With r2SCAN+rVV10, we obtain for CaBr2 (R-3m) a magnetic moment of 0.0 μ_B/atom. With r²SCAN, we obtain for Sr2Cu6P5 (I4/mmm) a magnetic moment of 0.0 μ_B/atom. With r²SCAN, we obtain for Na2BaRuO5 (I4/mcm) a magnetic moment of 0.2 μ_B/atom. With r²SCAN, we obtain for Ag7Ge2Cl11 (C2/m) a magnetic moment of 0.0 μ_B/atom. With GGA-PBE, we obtain for potassium triselenide (Cmc2₁, #36) a magnetic moment of 0.0 μ_B/atom. Calculations on Ta₃SI₆Br (P3m1, #156) with r2SCAN+rVV10 yield a magnetic moment of 0.0 μ_B/atom. With r2SCAN+rVV10, we obtain for KLi₄BiI₂ (R3m, #160) a magnetic moment of 0.0 μ_B/atom. Calculations on Li7O2Br3 (Cmmm) with GGA-PBE yield a magnetic moment of 0.0 μ_B/atom.